Computed values

Crystal; Space group; Method; Density of electronic states at εF [per eV per atom]
Cu2SnTe3; No. 9; r2SCAN+rVV10; 0.054
Zr5Ga2C3; R-3m; r²SCAN; 0.26
Mg2Rh5InSi2; P4/mbm; r²SCAN; 0.29
MnRhTeO6; P-31c; r2SCAN+U; 0.34